First-principles data

Compound; Theory; Shortest interfacial C–Ru bond, adsorbate C to surface Ru [Å]; Longest C-C bond length in the adsorbate [Å]; d(C–H) in the adsorbate [Å]
CHCCC adsorbed on Ru(0001); rev-vdW-DF2; 1.95; 1.37; 1.09